Calculated properties

Task: estimate the MS-B86bl result for W$_2$RuIr intermetallic (C2/m) (remark: doubtful: it includes the strain energy of another functional's geometry).
Answer: formation energy referenced to the Pmma phases of WIr and WRu -11.59 meV atom⁻¹